| Formula | Space group | Functional | Remark | Computed minimum vertical band gap [eV] |
|---|---|---|---|---|
| orthorhombic ordered In0.5Ga0.5Te | I222 | vdW-DF-cx | doubtful: the gap is so narrow that the bands may be crossed or inverted | 0.116 |